| Crystal | Symmetry | System | Functional | Seebeck coefficient at 600 K (doping 1e+18 per cm³) [μV/K] | Seebeck coefficient at 600 K (doping 1e+19 per cm³) [μV/K] | Seebeck coefficient at 600 K (doping 1e+20 per cm³) [μV/K] | Seebeck coefficient at 600 K (doping 1e+21 per cm³) [μV/K] |
|---|---|---|---|---|---|---|---|
| SrGe6N8 | Imm2 | holes | r2SCAN+SOC | 750 | 552 | 354 | 160 |